TiTaSi4 (C2/m, monoclinic), (110)-oriented surface, film thickness 6.9 Å by r²SCAN (remark: doubtful: it includes the strain energy of another functional's geometry) => γ_surf 1.88 J/m2
Ga2AlNP2 (Imm2, orthorhombic), (100)-oriented surface, film thickness 5.5 Å by PET-MAD-S 1.6 (machine-learned potential) => γ_surf 1.06 J/m2
orthorhombic indium monosulfide, (010)-oriented surface, film thickness 10.7 Å by PW91 (remark: doubtful: it includes the strain energy of another functional's geometry) => γ_surf 0.62 J/m2
NiCuAl (P3m1, trigonal), (11-20)-oriented surface, film thickness 6.6 Å by PET-OMat-S (machine-learned potential) => γ_surf 1.50 J/m2
Ni2AsBi (P-6m2, hexagonal), (11-20)-oriented surface, film thickness 5.7 Å by PBE+rVV10L (remark: doubtful: it includes the strain energy of another functional's geometry) => γ_surf 1.06 J/m2
6H-zinc sulfide, (10-10)-oriented surface, film thickness 11.1 Å by r2SCAN+D3(BJ)-ATM (remark: doubtful: it includes the strain energy of another functional's geometry) => γ_surf 0.99 J/m2
rock-salt magnesium sulfide, (001)-oriented surface, film thickness 12.9 Å by r²SCAN => γ_surf 0.50 J/m2
ordered Mg0.5Zn0.5Se (P3m1, trigonal), (11-20)-oriented surface, film thickness 8.3 Å by r²SCAN => γ_surf 0.42 J/m2
fcc silver, (001)-oriented surface, film thickness 14.2 Å by rev-vdW-DF2 (remark: doubtful: it includes the strain energy of another functional's geometry) => γ_surf 1.04 J/m2; vs observed: Ag (Fm-3m): mean surface energy 1.14 J/m² (crystal-vapor)
Ni3Sn2Sb2 (C2/m, monoclinic), (001)-oriented surface, film thickness 5.2 Å by PBE => γ_surf 0.60 J/m2
ordered CdS0.5Se0.5 (P3m1, trigonal), (11-20)-oriented surface, film thickness 10.5 Å by PBE (remark: doubtful: it includes the strain energy of another functional's geometry) => γ_surf 0.26 J/m2
rock-salt scandium bismuthide, (110)-oriented surface, film thickness 8.4 Å by PBEsol => γ_surf 1.01 J/m2
t-lanthanum niobate, (001)-oriented surface, film thickness 8.8 Å by PBEsol => γ_surf 0.79 J/m2
M'-yttrium tantalate, (010)-oriented surface, film thickness 16.3 Å by LDA (remark: doubtful: it includes the strain energy of another functional's geometry) => γ_surf 1.06 J/m2
PbSnSSe (R3m, rhombohedral), (11-20)-oriented surface, film thickness 6.4 Å by optB88-vdW (remark: doubtful: it includes the strain energy of another functional's geometry) => γ_surf 0.57 J/m2
ordered Al0.25Ga0.75As (Cm, monoclinic), (010)-oriented surface, film thickness 6.0 Å by PBEsol (remark: doubtful: it includes the strain energy of another functional's geometry) => γ_surf 0.70 J/m2
NiAg (P-6m2), (11-20) surface, 6.8 Å film by PBE => γ_surf 1.03 J/m2
C40 tungsten disilicide, (0001)-oriented surface, film thickness 8.8 Å by PBEsol => γ_surf 2.21 J/m2
Co2NiSi6 (I4/mmm, tetragonal), (100)-oriented surface, film thickness 7.5 Å by PBEsol => γ_surf 1.87 J/m2
WSiC2 (P6_3mc, hexagonal), (10-10)-oriented surface, film thickness 10.8 Å by PET-MAD-S 1.6 (machine-learned potential) => γ_surf 1.95 J/m2
marcasite iron disulfide, (001)-oriented surface, film thickness 5.1 Å by PBE (remark: doubtful) => γ_surf 1.31 J/m2
vacancy-ordered double perovskite rubidium hexachloropalladate, (111)-oriented surface, film thickness 5.7 Å by PBEsol => γ_surf 0.08 J/m2
NbReSi4 (C2/m, monoclinic), (100)-oriented surface, film thickness 11.9 Å by PBE => γ_surf 1.94 J/m2
ordered Sc0.5In0.5N (C2/m, monoclinic), (010)-oriented surface, film thickness 6.5 Å by r²SCAN => γ_surf 2.21 J/m2